DFT results

formula & system & method & remark & result \\
\hline
Ir(CH2CHCH2)(CO)3* + O* → Ir(CH2CHCH2)(CO)2* + CO2* on Ir(100) & - & rev-vdW-DF2 & this method missed its lab check; only an estimate, as no saddle converged & reaction barrier referenced to the separately adsorbed reactants 1.25 eV \\
perovskite-type PbTiO3 in which zirconium replaces 1 of the titanium atoms in 8 formula units & P4mm, cell relaxed at zero pressure & r2SCAN+rVV10 & not checked against measurements; functionals give different forms of the perovskite cell & ECoN(Ti) 4.8; max. Ti displacement from ideal site 0.38 Å; mean zirconium–ligand distance 2.053 Å; shortest nearest-neighbour bond length at Zr sites 1.959 Å; ECoN(Zr) 5.3; max. Zr displacement from ideal site 0.31 Å \\
GaN in the flat-layer P6_3/mmc-type hexagonal structure (planarity imposed), with Mg on 8.33% and Ge on 8.33% of cation sites & zero pressure, one Ga40Mg4Ge4N48 SQS & DFT-LDA & not checked against measurements & ΔE relative to wurtzite 425.9 meV per formula unit \\
slab of Ge(111) whose top-layer atoms are each capped with one H & etch step (*Ge)SiH3 + H2O(g) → *GeH + SiH3(OH)(g) (H2O breaking the last Si-Ge back bond), cell area 1.25 nm² & r2SCAN+rVV10 & - & Si-O distance at the transition state (a bond that the reaction forms) 1.84 Å; Ge-H distance at the transition state (a bond that the reaction forms) 2.34 Å; scissile O–H bond length in the transition structure 1.00 Å; scissile Si–Ge bond length in the transition structure 2.96 Å \\